Simulation summary

Formula & System & Method & Remark & ΔH(298 K) relative to separated reactants [kJ mol⁻¹] \\
\hline
the reactant complex of the gas-phase insertion Ta(CH3)3Cl2 + GeH2 → Ta(GeH2CH3)(CH3)2Cl2 & singlet & PW6B95-D3(BJ)//ωB97X-D3(BJ) & not checked against measurements & -105.4 \\
intermediate of the gas-phase ligand exchange Rh(Me-amd)(CO)2 + AlCl3 → RhCl(CO)2 + Al(Me-amd)Cl2 & singlet, with both the old and the new bonds; Me-amd: N,N'-dimethylacetamidinate & PBE0-D3(BJ)//ωB97X-D3(BJ) & not checked against measurements & -180.7 \\
entrance-channel complex of the gas-phase TaI$_{5}$ + SiH(CH$_{3}$)$_{3}$ → TaHI$_{4}$ + SiI(CH$_{3}$)$_{3}$ exchange reaction & singlet state & r²SCAN-D4//ωB97X-D3(BJ) & not checked against measurements & -43.4 \\
post-reactive complex in the gas-phase reaction of AlH$_{2}$F with H$_{2}$ to give AlH$_{3}$ and HF & singlet state & PBE0-D3(BJ)//ωB97X-D3(BJ) & not checked against measurements & 132.5 \\
reactant complex of the gas-phase abstraction Cu(hfac)(vtms) + CH3 → Cu(Si(CH2)(CH3)2(CHCH2))(hfac) + CH4 & doublet; hfac: hexafluoroacetylacetonate, vtms: vinyltrimethylsilane, SiC5H12 & ωB97M-V//ωB97X-D3(BJ) & not checked against measurements & -28.3 \\
precursor complex for the gas-phase Nb(CH$_{3}$)$_{3}$Cl$_{2}$ + SiCl$_{2}$ → Nb(SiCl$_{2}$CH$_{3}$)(CH$_{3}$)$_{2}$Cl$_{2}$ insertion & singlet state & PBE0-D3(BJ)//ωB97X-D3(BJ) & not checked against measurements & -23.5 \\
pre-reaction complex of the gas-phase protolysis In(CH$_{3}$O)F$_{2}$ + CH$_{3}$OH → In(CH$_{3}$O)$_{2}$F + HF & singlet state & ωB97M-V//ωB97X-D3(BJ) & not checked against measurements & -97.3 \\
pre-reaction complex of the gas-phase protolysis NiCl$_{2}$ + CH$_{3}$CH$_{2}$OH → Ni(CH$_{3}$CH$_{2}$O)Cl + HCl & multiplicity = 3 & PBE0-D3(BJ)//ωB97X-D3(BJ) & not checked against measurements & -96.9 \\
entrance-channel complex of the gas-phase MoH$_{2}$(O)Cl$_{2}$ + BH$_{3}$ → MoH$_{3}$(O)Cl + BH$_{2}$Cl exchange reaction & singlet state & r²SCAN-D4//ωB97X-D3(BJ) & not checked against measurements & -84.7 \\
reactant complex of the gas-phase protolysis Pt(MeCp)(CH3)2Cl + HCl → Pt(MeCp)(CH3)Cl2 + CH4 & singlet state & PW6B95-D3(BJ)//ωB97X-D3(BJ) & not checked against measurements; a run didn't converge & -34.2 \\
product complex of the gas-phase ligand exchange MoCp2Cl2 + Si2H6 → MoHCp2Cl + SiH3SiH2Cl & singlet state & ωB97M-V//ωB97X-D3(BJ) & not checked against measurements & -69.6 \\
reactant complex of the gas-phase protolysis MgCp2 + CH3OH → Mg(CH3O)Cp + CpH & singlet state & r²SCAN-D4//ωB97X-D3(BJ) & not checked against measurements & -40.6 \\
the reactant complex of the gas-phase protolysis AlH(CH3)2 + CH3CH2OH → AlH(CH3CH2O)(CH3) + CH4 & singlet & PBE0-D3(BJ)//ωB97X-D3(BJ) & not checked against measurements & -84.1 \\
pre-reactive complex for the silylation reaction InF$_{3}$ + SiHCl$_{3}$ → In(SiCl$_{3}$)F$_{2}$ + HF in the gas phase & singlet state & PBE0-D3(BJ)//ωB97X-D3(BJ) & not checked against measurements & -44.0 \\
reactant complex of the gas-phase protolysis Pt(CH3)(cod)F + HF → Pt(cod)F2 + CH4 & singlet; cod: 1,5-cyclooctadiene & ωB97M-V//ωB97X-D3(BJ) & not checked against measurements & -63.2 \\
precursor complex for the gas-phase SiH(CH$_{3}$)$_{3}$ + SiHCl → CH$_{3}$SiH(CH$_{3}$)SiHClCH$_{3}$ insertion & singlet state & PW6B95-D3(BJ)//ωB97X-D3(BJ) & not checked against measurements & -49.2 \\